Simulation summary

Be2Si2P3As (space group C2); r2SCAN meta-GGA; bulk modulus: 96 GPa
MgZnGa2Al2O8 (space group Imm2), -1.5% biaxial strain in the (001) plane; PBEsol+U; calculated smallest valence-to-conduction band gap at the same k-point: 3.816 eV
CS2 (space group P42/mnm), at 1.5 GPa; r²SCAN+D3(BJ); atomic volume: 22.9 Å^3/atom
Zn3N2 (space group R-3c); PET-MAD-S 1.6 (machine-learned potential); atomic volume: 11.3 Å^3/atom
SrCuBi (space group P-6m2); PET-MAD-S 1.6 (machine-learned potential) (remark: without LO-TO splitting); top zone-centre optical mode: 171 cm⁻¹
LaZr intermetallic (space group Pm-3m), cell parameters taken from LaIn; HSEsol; mean density of states in a window of roughly ±0.2 eV centred on EF: 1.044 states/eV per atom; mean Fermi velocity ⟨vF⟩: 3.490 10⁵ m/s
Cu2ZnTiS4 (copper zinc titanium sulfide) (space group Pmn2_1); HSE06 hybrid DFT (remark: doubtful); conduction-band effective mass: 1.84 m_e
Cr4Mo (space group R-3m), on the lattice of V4Mo; r2SCAN meta-GGA; mean density of states in a window of roughly ±0.2 eV centred on EF: 0.697 states/eV per atom
Lu3Se2S (space group Immm); PET-MAD-S 1.6 (machine-learned potential) (remark: without LO-TO splitting); top zone-centre optical mode: 293 cm⁻¹
Sn7Ge5 (tin germanide) (space group Cm); GFN1-xTB (tight binding) (remark: doubtful: it relaxed to a cell whose proportions differ from the given one's by over 8%; without LO-TO splitting); top zone-centre optical mode: 245 cm⁻¹
CsKPb2As2 (cesium potassium lead arsenide) (space group P3m1); MVS; harmonic average of the effective mass of holes over crystal directions: 0.494 m_e
TaMo3Ir2Co2 (space group Fmm2); PET-OMat-S (machine-learned potential); atomic volume: 14.3 Å^3/atom
InGeTe3 (space group R-3); r2SCAN meta-GGA; calculated smallest valence-to-conduction band gap at the same k-point: 1.034 eV
Y2HfZrZn12 intermetallic (space group P-6m2); DFT-LDA; mean density of states in a window of roughly ±0.4 eV centred on EF: 0.447 states/eV per atom
WTi2IrO8 (tungsten titanium iridium oxide) (space group Cmm2); DFT-LDA; mean density of states in a window of roughly ±0.4 eV centred on EF: 0.242 states/eV per atom
Ba2BiTaO6 (barium bismuth tantalum oxide) (space group R-3); HSE06 hybrid DFT; atomic volume: 15.7 Å^3/atom
Ta3CrAl2C2 (tantalum chromium aluminum carbide) (space group P3m1), under biaxial strain of +1% in the (0001) plane; r2SCAN meta-GGA; mean density of states in a window of roughly ±0.2 eV centred on EF: 0.364 states/eV per atom; strain energy: 3.086 meV per atom; mean in-plane normal stress in the tension-positive convention: 3.622 GPa
MgMn4S3Se2 (space group R3m); MACE-MPA-0 (machine-learned potential) (remark: not the ground state); bulk modulus: 41 GPa
C13H10N4Te5 (space group C2); PET-OMAD-S+D3(BJ) (machine-learned potential) (remark: doubtful: it relaxed to a cell whose proportions differ from the given one's by over 8%); atomic volume: 13.6 Å^3/atom
COTe (space group R3m); r²SCAN+D3(BJ); D_calc: 3.137 g cm⁻³; average nearest-neighbour interatomic distance: 1.413 Å; lattice parameter along the a axis: 6.747 Å; c: 6.269 Å; d_avg (Te site to first-shell neighbours): 1.927 Å
Sc6TeO12 (space group R-3), 8 GPa; evGW@r²SCAN; calculated energy band gap: 7.04 eV
ZnMoO4 (space group I41/a); WC; calculated energy band gap: 1.58 eV [observed: ZnMoO4 (wolframite, P2/c): band gap 3.22 eV]
KNaCu2TeSe (space group P-3m1), under +5.4% shear between [11-20] and [1-100]; DFT (PBEsol); strain energy: 6.323 meV per atom; τ_shear: 1.663 GPa
Pd4Ni3Ga intermetallic (space group I4/mmm); DFT-LDA; magnetic moment: 0.29 Bohr magnetons per atom